First-principles data

Li2Ga2GeS6 (Fdd2)
functional: r²SCAN
ρ: 2.89 g/cm3
formation energy ΔE_cp relative to the most competing phases: 32 meV per atom
cohesive energy: 3.70 eV per atom

Ta7NbW4 (Immm)
functional: r2SCAN+rVV10
calculated bandgap: 0.0 eV

CaZnO2 (Pnma)
functional: DD-r2SCANH with spin-orbit coupling
calculated bandgap: 4.8 eV

SrPd6Cu6 (Immm)
functional: r²SCAN
shear modulus G: 54 GPa
modulus of elasticity: 143 GPa

RbCaAs (P4/nmm)
functional: HSE
calculated E_g (direct): 2.32 eV
calculated E_g^SOC: 2.09 eV

Sc12MgCo5 (Immm)
functional: r²SCAN
calculated bandgap: 0.0 eV

HfTiCu (P4/nmm)
functional: r²SCAN
volume: 17 Å³/atom

MgHgO2 (R-3m)
functional: HSE
calculated E_g (direct): 3.68 eV
calculated E_g^SOC: 3.10 eV